{"compound": "In-Zn-O in the amorphous phase (In:Zn at. ratio 1:3)", "system": "In atom (bonded to 6 O; 3.97 Å from the defect) at an O vacancy holding two H (charge +2; as one H on metal and a hydroxyl; the missing O was bonded to 3 In and 1 Zn; nearest metals Zn at 1.7 Å, In at 2.0 Å, In at 2.6 Å, In at 3.0 Å and In at 3.6 Å)", "method": "LAK on r2SCAN geometries", "remark": "such values missed their lab check, which had only other elements; a learned potential made the glass", "quadrupole coupling C_Q of ¹¹⁵In [MHz]": 208}
{"compound": "amorphous In-Zn oxide (In:Zn = 5:1)", "system": "In atom (bonded to 5 O; 2.98 Å from the defect) at an O vacancy holding two H (charge +2; as one H on metal and a hydroxyl; the missing O was bonded to 2 In and 1 Zn; nearest metals Zn at 1.8 Å, In at 2.2 Å, In at 2.5 Å, In at 3.4 Å and In at 3.4 Å)", "method": "HSE06 on r2SCAN geometries", "remark": "such values missed their lab check, which had only other elements; a learned potential made the glass", "quadrupole coupling C_Q of ¹¹⁵In [MHz]": 219}
{"compound": "amorphous In-Zn oxide (In:Zn = 1:2)", "system": "In atom (bonded to 6 O; 3.95 Å from the defect) at interstitial H (charge +1; as a hydroxyl; nearest metals Zn at 2.3 Å, Zn at 2.4 Å, In at 2.5 Å, Zn at 2.5 Å and Zn at 2.6 Å)", "method": "r2SCAN", "remark": "such values missed their lab check, which had only other elements; a learned potential made the glass", "quadrupole coupling C_Q of ¹¹⁵In [MHz]": 218, "field-gradient asymmetry η": 0.61}
{"compound": "In-Zn-O in the amorphous phase (In:Zn at. ratio 2:1)", "system": "In atom (bonded to 6 O at 2.13 to 2.35 Å) (the higher in coupling of 2 such), defect-free quenched configuration #3", "method": "LAK on r2SCAN geometries", "remark": "such values missed their lab check, which had only other elements; a learned potential made the glass", "quadrupole coupling C_Q of ¹¹⁵In [MHz]": -81}
{"compound": "In-Ga-O in the amorphous phase (In:Ga at. ratio 3:1)", "system": "In atom (bonded to 5 O at 2.09 to 2.23 Å), defect-free quenched configuration #5", "method": "LAK on r2SCAN geometries", "remark": "such values missed their lab check, which had only other elements; a learned potential made the glass", "quadrupole coupling C_Q of ¹¹⁵In [MHz]": 120}
{"compound": "amorphous In-Zn oxide (In:Zn = 1:5)", "system": "In atom (with a share of the trapped electrons; neighbours O at 2.13, 2.20, 2.24, 2.39 and 2.42 Å; nearest metal Zn at 2.60 Å; 3.0 Å from the defect) at interstitial H (charge -1; as a hydroxyl; nearest metals Zn at 2.5 Å, Zn at 2.5 Å, Zn at 2.6 Å, Zn at 2.7 Å and In at 2.9 Å)", "method": "r2SCAN", "remark": "such values missed their lab check, which had only other elements; a learned potential made the glass; it may ionize in a larger cell; metals trap two of the electrons, and in HSE06 such forms are almost never as stable as charge +1; includes a lasting rearrangement of the glass", "quadrupole coupling C_Q of ¹¹⁵In [MHz]": -230, "field-gradient asymmetry η": 0.37}
{"compound": "amorphous In₂O₃", "system": "In atom (bonded to 6 O at 2.13 to 2.38 Å), defect-free quenched configuration #5", "method": "LAK on r2SCAN geometries", "remark": "such values missed their lab check, which had only other elements; a learned potential made the glass", "quadrupole coupling C_Q of ¹¹⁵In [MHz]": 164}
{"compound": "amorphous In-Ga-Zn oxide (In:Ga:Zn = 1:4:1)", "system": "In atom (bonded to 5 O; 2.70 Å from the defect) at interstitial H (charge -1; as a hydroxyl; nearest metals Ga at 2.5 Å, Ga at 2.7 Å, In at 2.7 Å, In at 2.7 Å and Zn at 2.8 Å)", "method": "HSE06 on r2SCAN geometries", "remark": "such values missed their lab check, which had only other elements; a learned potential made the glass; metals trap two of the electrons, and in HSE06 such forms are almost never as stable as charge +1; includes a lasting rearrangement of the glass", "quadrupole coupling C_Q of ¹¹⁵In [MHz]": 290}
{"compound": "amorphous In-Zn oxide (In:Zn = 1:1)", "system": "In atom (bonded to 6 O at 2.08 to 2.32 Å), defect-free, quenched sample 5", "method": "LAK on r2SCAN geometries", "remark": "such values missed their lab check, which had only other elements; a learned potential made the glass", "quadrupole coupling C_Q of ¹¹⁵In [MHz]": -179}
{"compound": "amorphous In-Ga oxide (In:Ga = 2:1)", "system": "In atom (bonded to 5 O; 3.74 Å from the defect) (the higher in coupling of 2 such) at an O vacancy holding two H (charge 0; as two H on metals; the missing O was bonded to 2 In and 1 Ga; nearest metals Ga at 1.9 Å, In at 2.0 Å, In at 2.1 Å, In at 3.4 Å and In at 3.8 Å)", "method": "LAK on r2SCAN geometries", "remark": "such values missed their lab check, which had only other elements; a learned potential made the glass; the structure isn't a minimum in HSE06; includes a lasting rearrangement of the glass; the sign means little, as η is near 1", "quadrupole coupling C_Q of ¹¹⁵In [MHz]": 352}
{"compound": "In-Ga-O in the amorphous phase (In:Ga at. ratio 1:1)", "system": "In atom (bonded to 6 O; to 5 O without the defect; 3.87 Å from the defect) at interstitial H (charge -1; as H on metal; nearest metals Ga at 1.8 Å, In at 1.9 Å, In at 3.0 Å, In at 3.6 Å and In at 3.7 Å)", "method": "HSE06 on r2SCAN geometries", "remark": "such values missed their lab check, which had only other elements; a learned potential made the glass; usually not the lowest form at this charge; includes a lasting rearrangement of the glass", "quadrupole coupling C_Q of ¹¹⁵In [MHz]": 162}
{"compound": "amorphous 2:1:3 indium-gallium-zinc oxide", "system": "In atom (bonded to 4 O at 2.01 to 2.14 Å), defect-free quenched configuration #6", "method": "r2SCAN with semicore states", "remark": "such values missed their lab check, which had only other elements; a learned potential made the glass", "quadrupole coupling C_Q of ¹¹⁵In [MHz]": 380}
{"compound": "amorphous 10:1:1 indium-gallium-zinc oxide", "system": "In atom (bonded to 6 O; to 5 O without the defect; 2.84 Å from the defect) at an O vacancy holding two H (charge +2; as one H on metal and a hydroxyl; the missing O was bonded to 2 In and 1 Ga; nearest metals Ga at 1.8 Å, In at 2.0 Å, In at 2.3 Å, In at 3.2 Å and In at 3.5 Å)", "method": "LAK on r2SCAN geometries", "remark": "such values missed their lab check, which had only other elements; a learned potential made the glass", "quadrupole coupling C_Q of ¹¹⁵In [MHz]": -197}
{"compound": "amorphous In-Ga-Zn oxide (In:Ga:Zn = 3:1:1)", "system": "In atom (bonded to 5 O; 3.39 Å from the defect) at interstitial H (charge -1; as H on metal; nearest metals Ga at 1.8 Å, In at 1.9 Å, Zn at 3.0 Å, In at 3.4 Å and In at 3.4 Å)", "method": "LAK on r2SCAN geometries", "remark": "such values missed their lab check, which had only other elements; a learned potential made the glass; usually not the lowest form at this charge", "quadrupole coupling C_Q of ¹¹⁵In [MHz]": 222}
{"compound": "amorphous In-Ga-Zn oxide (In:Ga:Zn = 3:2:1)", "system": "In atom (bonded to 5 O; 2.64 Å from the defect) at an O vacancy (charge +2; the missing O was bonded to 4 In; nearest metals In at 2.4 Å, In at 2.4 Å, In at 2.6 Å, In at 2.7 Å and Ga at 3.3 Å)", "method": "LAK on r2SCAN geometries", "remark": "such values missed their lab check, which had only other elements; a learned potential made the glass; includes a lasting rearrangement of the glass", "quadrupole coupling C_Q of ¹¹⁵In [MHz]": 231}
{"compound": "amorphous In-Ga-Zn oxide (In:Ga:Zn = 2:3:1)", "system": "In atom (bonded to 6 O; 2.58 Å from the defect) at interstitial H (charge -1; as a hydroxyl; nearest metals Ga at 2.4 Å, Ga at 2.5 Å, In at 2.6 Å, Ga at 2.8 Å and In at 3.2 Å)", "method": "r2SCAN", "remark": "such values missed their lab check, which had only other elements; a learned potential made the glass; the structure isn't a minimum in HSE06; metals trap two of the electrons, and in HSE06 such forms are almost never as stable as charge +1", "quadrupole coupling C_Q of ¹¹⁵In [MHz]": 131, "field-gradient asymmetry η": 0.05}